Calculated properties

With HSE, we obtain for a (010)-oriented surface of In₂Ga₂P₃As (space group Cm) (t_film = 6.0 Å) an average distance from each atom to its closest neighbor of 2.400 Å, an extent of the slab's atomic coordinates along the surface normal of 4.530 Å and a smallest interatomic separation of 2.304 Å.
With HSE, we obtain for a (110)-oriented surface of PbCO₂Cl (space group C2/m) (t_film = 12.4 Å) an average distance from each atom to its closest neighbor of 1.775 Å, an extent of the slab's atomic coordinates along the surface normal of 11.23 Å and a smallest interatomic separation of 1.240 Å.
With r²SCAN, we obtain for a (100)-oriented surface of PdAg₃ (space group Pmmn) (t_film = 11.6 Å) an average distance from each atom to its closest neighbor of 2.822 Å, an extent of the slab's atomic coordinates along the surface normal of 9.406 Å and a smallest interatomic separation of 2.802 Å.
With rVV10, we obtain for a sheet of 2H-VSe2 (space group P63/mmc) (2 layers) an average distance from each atom to its closest neighbor of 2.529 Å, a thickness between the outermost atoms of 9.588 Å and an average layer-to-layer distance of 6.363 Å.